r2SCAN+D3(BJ) run on TiSnPtS₆ in No. 146, +1% (0001) biaxial strain finished: effective mass of electrons = 1.21 m₀